Compound	Space group	Case	Functional	Result
LiCrN2	I-42d	-	SCAN	atomic volume 10.9 A^3/atom
Au3TaTe4	P-43m	temperature: 600, bands: hse06, carriers: electrons, doping: 19	r2SCAN's bands fitted to HSE06's (with spin-orbit coupling)	Eg of the adopted band structure in HSE06 with spin-orbit interaction 1.65 eV
MgNi3O6	Cmmm	-	r2SCAN	enthalpy of formation -1.39 eV atom⁻¹
AsP	Pnma	-	r2SCAN+D4	atomic volume 21.7 A^3/atom